| Formula | Symmetry | Method | Cell volume per atom [Å^3/atom] |
|---|---|---|---|
| HgSnF6 | R-3 | DFT-LDA | 13.7 |